Calculated properties

dissociation of adsorbed SiH4 into SiH3* and H* on Si-terminated CoSi2(111) bearing 3.4 acetylacetonate per nm², 1.49 nm² cell, acac: acetylacetonate | harmonic transition-state theory on optB88-vdW//rev-vdW-DF2 (remark: the same calculation in rev-vdW-DF2 missed its lab check on clean surfaces' barriers; the layer has a lower arrangement that the search missed; the surface itself rearranges; counts from the reactant's rearranged layer; the top may be too high, as its layer is in a higher form than the reactant's) | log10 of the reaction probability per collision from the gas (300 °C, if the layer doesn't block it): -11.7
the aqueous cleavage of the Hf-O bond of Hf(OH)3-OHf(OH)3 (a cluster model of HfO2) by HF2⁻, 4 further explicit waters, etchant at 1 mol/L, an alternative to the lowest path found, a path on which the metal first binds the new group | LC-ωPBE-D3(BJ)/SMD//B3LYP-D4 (remark: this method missed its lab check; the metal has fewer neighbors than in many solids, so may react far more easily than its film; the metal may hold too few waters; ωB97M-V's barriers on metals are below measured ones; forms with a further bridge, which can be much lower, were left out) | Gibbs energy barrier at 25 °C (largest rise from the reactants or any minimum reached first): 58.3 kJ/mol
substitutional Cl at the O site in a-InGaZnO with In:Ga:Zn = 1:3:2, first coordination shell of the O site before defect formation: Ga 1.85 Å, In 2.06 Å, In 2.12 Å, Zn 2.47 Å | HSE06 (remark: a learned potential made the glass; not checked against measurements; one site in one model) | Fermi level, counted upwards from the conduction band minimum, at which the ion takes two electrons and parts into a neutral O vacancy and a distant ion (charge +1): -0.32 eV
Si(100)-(2×1) fully terminated by H–Si–Si–OH dimers, all oriented the same way along the row, reaction O-H* + O-Ta(NMe2)4* → (O)2Ta(NMe2)3* + HNMe2 (later ligand exchange; following O-H* + Ta(NMe2)5 → O-Ta(NMe2)4* + HNMe2; the grafted Ta is bonded to one O of the surface), simulation box cross-sectional area: 1.18 nm2 | rev-vdW-DF2//r²SCAN+rVV10 (remark: r2SCAN+rVV10 missed its lab check on barriers; may be largely strain) | activation barrier: 0.35 eV | reverse barrier (from the adsorbed products): 0.82 eV | overall barrier (largest rise from any state to a later one, desorption included): 0.47 eV
V2N (P-31m), Ti migration by the vacancy mechanism, on V's site, paired with a vacancy of V | optB86b-vdW on r²SCAN geometries (remark: the same calculation in r2SCAN missed its lab check; a lower path may be missing) | activation energy of diffusion at a fixed vacancy concentration: 2.53 eV
bare (111)-oriented silver surface, ordered monolayer of the phosphonic acid C8H19O3P (R-PO(OH)2 → RPO3* + H2, R = octyl), 3.97 × 10¹⁴ molecules/cm², 2 per cell | BEEF-vdW on rev-vdW-DF2 geometries (remark: not checked against measurements) | reaction energy per molecule (from the uncoated surface and the gas, negative if favourable): 0.14 eV | work function of the uncoated surface: 4.67 eV
bare GaN(10-10) surface, O atom (bonded to C; O-C 1.17 Å; one of 3 alike) of intact adsorbed W(CO)6, adsorption density 1.01 nm⁻² | HSE06 ΔSCF on r²SCAN+rVV10 geometries (remark: its lab check passed, but had no case like this; at best metastable, as a reacted form is lower) | core-level O 1s binding energy (from the vacuum level of the adsorbate-free surface, calibrated to one measured line): 538.48 eV
m-hafnium oxide, complex of barium incorporated on the hafnium sublattice and fluorine incorporated on the oxygen sublattice, 3-fold Hf-coordinated O site, mean distance 2.08 Å, total magnetic moment 1 μB for q = +2 and 0 μB for q = +1 | DD-r²SCAN | mass-weighted displacement ΔQ between the charge states (+2/+1): 3.72 amu^½ Å | largest displacement of an atom between the charge states (+2/+1): 0.21 Å